With PBEsol, we obtain for a sheet of WS2 an electron affinity (EA) of 3.76 eV.